Computed values

Calculations on kotulskite (palladium monotelluride) [P6₃/mmc] ((0001) biaxial strain, ε = -0.75%) with GGA-PBEsol yield a unit-cell edge length a of 4.128 angstrom, a cell length c of 5.657 angstrom, a crystal density of 9.310 g cm⁻³, a mean NN distance of 2.771 angstrom, a shortest center-to-vertex distance in the Te coordination polyhedron of 2.771 angstrom and a distance from tellurium to the furthest atom in its first coordination sphere of 2.771 angstrom. Measurements on unstrained PdTe (NiAs type, P63/mmc) find a = 4.152, c = 5.67 Å. Measurements on unstrained PdTe (kotulskite, nickeline type, P63/mmc) find a density of 9.18 g/cm³.